{"compound": "HfTaW2O8", "space_group": "P-1", "method": "LAK", "remark": "doubtful: it includes the strain energy of another functional's geometry", "E_form [eV atom⁻¹]": -2.61}
{"compound": "BiCu", "space_group": "No. 194", "system": "(11-20) surface plane, 4.3-Å-thick slab", "method": "PBEsol", "nearest-neighbor distance averaged over all atoms [Å]": 2.574, "slab thickness between the outermost nuclei [Å]": 2.116, "minimum interatomic distance [Å]": 2.545}
{"compound": "FeGa3", "space_group": "P42/mnm", "system": "(001) surface, 9.7 Å film", "method": "PBEsol", "magnetization M [Bohr magnetons per atom]": 0.19}
{"compound": "TaC", "system": "(11-20) film, about 11 Å thick", "method": "PBE", "DOS within ~0.2 eV of EF [states/eV per atom]": 0.599}
{"compound": "ordered In0.5Al0.5N", "space_group": "No. 122", "system": "(110) surface plane, 6.6-Å-thick slab", "method": "BLYP", "ionization energy [eV]": 4.99}
{"compound": "rocksalt hafnium monocarbide", "space_group": "No. 225", "system": "(001) surface plane, 16.1-Å-thick slab", "method": "PBEsol", "surface energy [J m⁻²]": 1.96, "expt.": "HfC (phase not stated): mean surface energy = 2.13 J/m² (1723 K, multiphase equilibrium)"}
{"compound": "BCs4Ga3Se12", "space_group": "No. 1", "method": "PBE", "average nearest-neighbor distance around Ga (CN = 4) [Å]": 2.448}
{"compound": "MgZnHg6SeSTe6", "space_group": "R3m", "method": "PBEsol", "volume [Å3/atom]": 31.5}